DFT results

## W substituting for Ir in amorphous Ir45Ta55, site-averaged
r²SCAN results
remark: this method missed its lab check; a learned potential made the glass; only 2 sites gave a value; sites were chosen for an easy hop of the host's atom
relative activation energy for vacancy hopping vs Ir (barrier difference less binding): 0.04 eV